DFT results

Ga8FeSc2 (P4/mmm), (1 0 1)-oriented surface by DFT-r2SCAN => electron work function 4.02 eV